DFT results

| Formula | Symmetry | Theory | r2SCAN gap without SOC [eV] |
|---|---|---|---|
| Na14Mg2S9 | P-3, trigonal | r²SCAN | 3.12 |
| Ba2LaNbO6 | C2/m, monoclinic | r²SCAN | 3.60 |
| Pt3V2Se8 | Pbam, orthorhombic | r²SCAN | 0.46 |
| GeNb2O6 | C2/c, monoclinic | r²SCAN | 2.11 |
| CsPBr3 | P-1 | r²SCAN | 1.93 |
| HgAl2Se4 | Fd-3m, cubic | r²SCAN | 0.93 |
| C12H10Cl2N4Zn | C2/c, monoclinic | r²SCAN | 3.65 |
| K3Sr2PaTe6 | C2/m | r²SCAN | 1.49 |
| CaGa4O7 | Pmn21 | r²SCAN | 3.36 |
| Lu2ZnO4 | C2/m, monoclinic | r²SCAN | 3.23 |
| Cs2TlTaO4 | Imm2, orthorhombic | r²SCAN | 4.11 |
| Fr2NaInBr6 | Fm-3m, cubic | r²SCAN | 2.48 |
| ordered Ba3As1.5P0.5 | P2_1/c, monoclinic | r²SCAN | 1.02 |
| Rb2TcOCl5 | I4mm | r²SCAN | 0.78 |
| RbNaTl2I4 | P2/m, monoclinic | r²SCAN | 3.15 |
| CsGeSb | P3m1, trigonal | r²SCAN | 0.26 |